{"compound": "ZrF3 adsorbed on Al-terminated D023-ZrAl3(110)", "method": "optB88-vdW//rev-vdW-DF2", "remark": "the same calculation in rev-vdW-DF2 missed its lab check", "adsorbate binding energy (negative = attractive) [eV]": -2.73, "reaction energy of formation from solid zirconium, gaseous HF and gaseous H2 [eV]": -6.25}
{"compound": "amorphous In-Zn mixed oxide with a molar In-to-Zn ratio of 1:3", "system": "In atom (with a share of the trapped electrons; neighbours O at 2.11, 2.22 and 2.27 Å; nearest metal Zn at 2.72 Å; 1.88 Å from the defect) at an O vacancy holding one H (charge -1; as H on metal; the missing O was bonded to 3 In and 1 Zn; nearest metals Zn at 1.8 Å, In at 1.9 Å, Zn at 2.0 Å, In at 2.8 Å and In at 3.7 Å)", "method": "r²SCAN ΔSCF", "remark": "not checked against measurements; a learned potential made the glass; it may ionize in a larger cell; metals trap two of the electrons, and in HSE06 such forms are almost never as stable as charge +1; includes a lasting rearrangement of the glass; without the cell's charged background, about 0.2 eV higher per unit of positive charge", "In 3d core-level binding energy shift relative to the In average in the defect-free film [eV]": -0.03}
{"compound": "the gas-phase protolysis BCl3 + HBr → BBrCl2 + HCl", "method": "ωB97X-D3(BJ)", "entropy of reaction at 298 K and 1 bar [J/(mol K)]": 8.9, "ΔZPVE from reactants to products [kJ/mol]": 0.4}
{"compound": "monoclinic (P21/c) HfO2 with Ba on 6.25% of the cation sites and Ta on 12.5% of the cation sites", "system": "stress-free, one quasi-random Hf26Ta4Ba2O64 cell", "method": "HSE06", "remark": "not checked against measurements", "computed band gap (counting any defect levels) [eV]": 5.01}
{"compound": "the reaction SiClI* → SiCl* + I* on Ni/Si-terminated NiSi(010) (axes b < a < c)", "method": "harmonic transition-state theory on r²SCAN+rVV10//rev-vdW-DF2", "remark": "the same calculation in rev-vdW-DF2 missed its lab check on barriers", "log10 kf(200 °C) in s⁻¹": 9.6, "log10 kf(300 °C) in s⁻¹": 10.2, "log10 kf(400 °C) in s⁻¹": 10.6, "log10 of the reverse rate constant in s⁻¹ at 300 °C, per site at unit coverages": 7.0}
{"compound": "α-cristobalite SiO2(101) with 4.9 NH2 per nm²", "system": "etch step (*O)2SiF2 + HF(g) + NH3(g) → (*O)SiF3 + *OH + NH3(g) (HF breaking the Si-O back bond, with NH3 as the proton's relay; once the site has reacted with 1 HF), 1.63 nm² surface cell", "method": "r²SCAN+rVV10", "remark": "the saddle covers only part of the step; the surface is metastable, as it has a lower form; charges from the smooth valence density", "atoms-in-molecules charge on the reacting silicon atom in the transition structure [e]": 3.28, "atoms-in-molecules charge on the reacting oxygen atom in the transition structure [e]": -1.62, "atoms-in-molecules charge on the reacting fluorine atom in the transition structure [e]": -0.81, "atoms-in-molecules charge on the reacting nitrogen atom in the transition structure [e]": -1.30}
{"compound": "(0001) surface of β-Si3N4 terminated by NH2 (6.0 nm⁻²) and NH (6.0 nm⁻²)", "system": "etch step (*N)SiF3 + FNO(g) → *N(NO) + SiF4(g) (FNO breaking the last Si-N back bond; once the site has reacted with 2 HF), 1.50 nm² surface cell", "method": "r²SCAN+rVV10", "remark": "this method missed its lab check on barriers; a lower path may exist", "E_act (adsorbed reactants → TS) [eV]": 0.45, "transition-state energy minus the sum of the isolated reactant energies [eV]": -0.15, "energy barrier for the reverse reaction, starting from an intermediate [eV]": 1.54}
{"compound": "a Ga dangling bond (backed by three N) near the interface of SiO2 on the polar faces of Al0.25Ga0.75N", "system": "0.6 Å into the Al0.25Ga0.75N from interface 1, the metal face, (0001), of Al0.25Ga0.75N against SiO2, total charge 0, reaction: Ga• + HF → Ga-F + H", "method": "r²SCAN+rVV10", "remark": "one path at one site in one model; not checked against measurements", "reaction energy for infinitely separated reactants and products [eV]": 0.40}
{"compound": "monoclinic hafnium oxide", "system": "complex of an O-site vacancy and Ba substituting for Hf, charge +1, spin 1/2, on the O site with 3 Hf at a mean 2.08 Å, about C1 symmetry, nucleus: Hf with 7 O at 2.06 to 2.25 Å, 3.39 Å from the atom with the most spin", "method": "PBEsol on HSE06 geometries", "remark": "this charge is never the stable one", "net spin within the atom's Voronoi cell [electrons]": -0.002}
{"compound": "adsorbed SiH3N(CH3)2 on the Ni-terminated δ-phase Ni2Si(100) slab (lattice parameters b < a < c) with a preadsorbed CH2CHCH2 coverage of 2.9 nm⁻²", "system": "surface cell area 1.05 nm²", "method": "rev-vdW-DF2", "remark": "the layer rearranges into a higher form than its reference, and a lower one may exist; it may split as it lands", "Bader net charge Q_ads [e]": -0.05, "ΔΦ (after minus before adsorption) [eV]": -0.19, "ω_max of the adsorbate (harmonic) [1/cm]": 3011}
{"compound": "rock-salt Zn0.67Mg0.33O doped with 16.7 at.% Sr (cation basis)", "system": "unstressed, disorder represented by a single Zn24Mg16Sr8O48 quasirandom cell", "method": "HSE06 on r²SCAN+rVV10 geometries", "remark": "the same calculation in r2SCAN+rVV10 missed its lab check", "energy relative to the wurtzite phase [meV per formula unit]": 117.1}
{"compound": "Si–O bond-breaking step in the wet etching of SiO2 (modeled by the Si(OSiH3)2(OH)-OH cluster) by aqueous HF with HCl", "system": "3 additional explicit water molecules, 1 M preassociated etchant, alternative associative pathway, not the lowest path found", "method": "LC-ωPBE-D3(BJ)/SMD//B3LYP-D4", "remark": "this method missed its lab check", "overall free-energy barrier ΔG‡ (25 °C, largest climb from the reactants or any earlier minimum) [kJ/mol]": 68.2}
{"compound": "cubic Al2Sc", "space_group": "Fd-3m", "system": "freestanding 1.69-nm-thick (110)-oriented thin film, thickness 13 atomic layers, two Al-terminated surfaces, T = 300 K, I ∥ [001]", "method": "PBEsol on rescaled r²SCAN geometries", "remark": "not checked against measurements", "ballistic conductance per unit width [G₀/nm]": 7.33, "specific ballistic conductance Gb/A [×10¹⁵ S/m²]": 0.337, "bulk-normalized ballistic conductance per area": 0.631, "electrical conductivity normalized to the bulk value for the same constant relaxation time": 0.401}
{"compound": "tetragonal dititanium nitride", "space_group": "P4_2/mnm", "system": "Ir diffusion by exchange with a vacancy, Ti-site substitutional–vacancy pair, vacancy also on the Ti site", "method": "optB86b-vdW on r²SCAN geometries", "remark": "not checked against measurements; activation energies built on it missed their lab check", "migration energy in the (001) plane [eV]": 2.22, "upper-bound activation energy for migration in three dimensions [eV]": 2.25, "peak energy of the highest impurity–vacancy exchange step, measured from the most strongly bound impurity–vacancy pair [eV]": 2.17}
{"compound": "a-InGaZnO (In:Ga:Zn = 1:1:4)", "system": "Zn atom (bonded to 4 O; 1.83 Å from the defect) at an O vacancy (charge +2; the missing O was bonded to 1 In and 3 Zn; nearest metals Zn at 1.8 Å, Zn at 2.0 Å, Zn at 2.2 Å, In at 2.4 Å and Ga at 3.5 Å)", "method": "HSE06 on r²SCAN geometries", "remark": "such values missed their lab check; a learned potential made the glass", "nuclear quadrupole coupling constant C_Q of ⁶⁷Zn [MHz]": 18.4}
{"compound": "6-atom Ta cluster on the bare RuAl(110) surface", "system": "before reaction with the surface", "method": "r²SCAN+rVV10", "remark": "this method missed its lab check; the slab's magnetism may be an artefact", "E_upright/heaped − E_flat [eV]": 0.60}
{"compound": "wurtzite AlN", "space_group": "P63mc", "system": "B on Al's site next to B on Al's site, charge -1, spin 1/2, about C1 symmetry, nucleus: Al with 4 N at 1.89 to 1.94 Å, 2.47 Å from the atom with the most spin", "method": "PBEsol on HSE06 geometries", "remark": "this charge is never the stable one", "²⁷Al quadrupolar coupling constant [MHz]": -1.99, "net spin within the atom's Voronoi cell [electrons]": 0.069}
{"compound": "second transition state in the aqueous oxidation of the Si-Ge bond of SiH(GeH3)(OH)-GeH3 (a cluster model of SiGe) by peracetic acid with HF", "system": "3 further explicit waters, etchant at 1 mol/L, its parts already together, multistep oxidation; at this point: Ge-O forms, Si-Ge breaks, O-O breaks and 2 H transfers", "method": "ωB97M-V/SMD//B3LYP-D4", "WBI(Si–Ge_leaving)": 0.75, "IAO partial charge of the central Si [e]": 0.92, "partial charge on the leaving germanium from intrinsic atomic orbital analysis [e]": 0.16}
{"compound": "gaseous HfCl3(NH2)", "system": "name: amidotrichlorohafnium", "method": "G0W0@ωB97X-D3(BJ)//ωB97X-D3(BJ)", "remark": "not checked against measurements", "electron binding energy of occupied level 7, numbered downward from the highest with degenerate levels taken together [eV]": 13.6, "electron binding energy of occupied level 8, numbered downward from the highest with degenerate levels taken together [eV]": 14.4, "electron binding energy of occupied level 9, numbered downward from the highest with degenerate levels taken together [eV]": 17.2, "electron binding energy of occupied level 10, numbered downward from the highest with degenerate levels taken together [eV]": 24.6, "electron binding energy of occupied level 11, numbered downward from the highest with degenerate levels taken together [eV]": 26.7}
{"compound": "hexagonal vanadium disilicide", "space_group": "P6_222", "system": "randomly distributed Si vacancies, 18% of Si sites or 12.2 defects per 100 total sites, initial magnetic moments parallel", "method": "LDA on PBEsol geometries", "remark": "the lattice partly rebuilt itself on relaxing; a cell changed shape, which a film might not allow", "electronic density of states at the Fermi energy, N(EF) [states/(eV atom)]": 0.62}
{"compound": "gaseous Sb(SMe)3⁻", "system": "doublet, anion of: tris(methanethiolato)antimony", "method": "ωB97X-D3(BJ)", "zero-point energy correction [eV]": 3.167}
{"compound": "cubic copper", "space_group": "Fm-3m", "system": "(100) cleavage through a layer of substitutional La on Cu sites, lanthanum sheet concentration 3.92/nm², equivalent to 1 in every 4 primitive planar cells, neutral supercell, split at an interlayer distance of 1.79 Å", "method": "r²SCAN+rVV10 on r²SCAN geometries", "remark": "the same calculation in r2SCAN missed its lab check", "E_seg per La atom (bulk → relaxed cleavage surface, negative values weaken cohesion) [eV]": -3.61, "relative shift of the relaxed separation work from the pure-crystal value [%]": -55.6}
{"compound": "the aqueous cleavage of the Si-N bond of SiF3-N(SiH3)2 (a cluster model of silicon nitride) by F⁻", "system": "no further explicit waters, etchant at 1 mol/L, associative path", "method": "r²SCAN-D4/SMD//B3LYP-D4", "remark": "this method missed its lab check; no saddle was found, so a constrained structure stands in for it; in ωB97M-V/SMD it lies below a neighboring minimum, so is no barrier from that side; with so few waters the separated reactants lie too high, so the etchant seems too reactive", "Gibbs free energy of TS2 (Si–N bond cleavage) relative to the separated reactants at 25 °C [kJ/mol]": 31.2}
{"compound": "Al(CH3)2 adsorbed on the (110) face of NiAl terminated by both aluminum and nickel and already bearing 22.4 nickel adatoms per square nanometer", "system": "surface cell area 0.94 nm²", "method": "rev-vdW-DF2", "remark": "this method missed its lab check on clean surfaces; an adsorbed state may be short-lived", "reaction energy of formation from solid aluminum, gaseous CH4 and gaseous H2 [eV]": -0.60, "shift in adsorption energy vs. the clean surface (positive if weaker) [eV]": -0.82}
{"compound": "amorphous In-Ga mixed oxide with a molar In-to-Ga ratio of 1:2", "system": "O atom (of a hydroxyl; neighbours Ga at 1.93 Å (which has 5 O), In at 2.41 Å (7 O); H at 0.971 Å; 0.97 Å from the defect) at interstitial H (charge +1; as a hydroxyl; nearest metals Ga at 2.3 Å, In at 2.7 Å, Ga at 3.1 Å, In at 3.3 Å and Ga at 3.3 Å)", "method": "HSE06 on r²SCAN geometries", "remark": "such values missed their lab check; a learned potential made the glass; the sign means little, as η is near 1", "¹⁷O quadrupole coupling C_Q (eQV_zz/h) [MHz]": 6.35, "EFG asymmetry parameter η": 0.99}
{"compound": "bare Co(0001)", "system": "surface Co atom (bonded to 9 Co, and to Ta of the adsorbate; 0.1 Å below the adsorbate-free surface's top heavy atom) beside intact adsorbed TaCl5, coverage 1.19 per nm²", "method": "RPBE ΔSCF on r²SCAN+rVV10 geometries", "remark": "its lab check passed, but had no case like this; its calibration, in a metal, may not carry over; about the mean of a spin-split line", "Co 2p3/2 core-level binding energy (CLBE, Fermi-level reference, aligned to one measured peak) [eV]": 778.31}
{"compound": "GaP", "space_group": "F-43m", "system": "recoiling P atom, bonded to 4 Ga, 144-atom cell at 0 K, kicked along [0.32 -0.48 1], 26° from pointing at a bonded neighbour, on a line that passes 1.0 Å from the Ga atom 2.1 Å ahead, one trajectory after a recoil of 39.1 eV", "method": "r²SCAN molecular dynamics", "remark": "may be off, as a trajectory didn't conserve energy well", "potential energy relative to the perfect crystal at 38.16 fs [eV]": 12.85, "potential energy relative to the perfect crystal at 58.14 fs [eV]": 19.30, "potential energy relative to the perfect crystal at 88.44 fs [eV]": 22.61, "potential energy relative to the perfect crystal at 130.88 fs [eV]": 26.64, "potential energy relative to the perfect crystal at 194.32 fs [eV]": 27.93, "potential energy relative to the perfect crystal at 289.85 fs [eV]": 21.07}
{"compound": "beta-gallium oxide", "space_group": "C2/m", "system": "complex of Mg substituting for Ga and Be substituting for Ga, charge -1, spin 1/2, on the Ga site with 4 O at a mean 1.84 Å and the Ga site with 6 O at a mean 2.00 Å, about C1 symmetry, nucleus: Ga with 4 O at 1.83 to 1.86 Å, 3.36 Å from the atom with the most spin", "method": "DD-PBE0 on HSE06 geometries", "e²qQ/h for ⁶⁹Ga [MHz]": -17.3, "net spin within the atom's Voronoi cell [electrons]": -0.001}
{"compound": "amorphous Ga-Zn mixed oxide with a molar Ga-to-Zn ratio of 5:1", "system": "Ga atom (bonded to 4 O; to 5 O without the defect; 3.90 Å from the defect) at an O vacancy with one H 2.1 Å away (charge -1; as H on metal; the missing O was bonded to 3 Ga; the metals nearest to the vacant site are Ga at 1.5 Å, Ga at 1.6 Å, Ga at 2.1 Å, Ga at 3.2 Å and Zn at 3.3 Å)", "method": "r²SCAN", "remark": "not checked against measurements; a learned potential made the glass; metals trap two of the electrons; without the cell's charged background, about 0.2 eV higher per unit of positive charge; with the core hole its sign may differ", "Ga 1s binding energy shift in the initial-state approximation, relative to the Ga mean in the pristine film [eV]": 0.16, "initial-state Ga 1s core-level shift (CLS) from the same atom's binding energy in the pristine structure [eV]": 0.04}
{"compound": "magnesium aluminate spinel", "system": "Ta substituting for Al", "method": "r²SCAN with HSE06 band edges", "highest stable defect charge state [e]": 2, "lowest charge state that is stable [e]": -1}
{"compound": "CaF2 (111) surface", "system": "reaction Ca* + F* + CH3OH(g) → Ca(OCH3)* + HF(g) at a top Ca atom (originally bonded to 7 F), 1.52 nm² surface cell", "method": "HSE06-D3(BJ)//r²SCAN+rVV10", "remark": "not checked against measurements", "reaction energy for uptake of the ligand [eV]": 0.70}
{"compound": "the reaction SiH3CH3* → CH3* + SiH3* on Si-terminated CoSi2(111) precovered with 3.4 acac per nm²", "system": "1.49 nm² cell, acac: acetylacetonate", "method": "optB88-vdW//rev-vdW-DF2", "remark": "the same calculation in rev-vdW-DF2 missed its lab check on clean surfaces' barriers; the layer has a lower arrangement that the search missed; the surface itself rearranges; the layer rearranges into a higher form than its reference, and a lower one may exist; the barrier may be too low, as DFT didn't follow the whole path", "TS energy vs. gas-phase reactant [eV]": 1.95}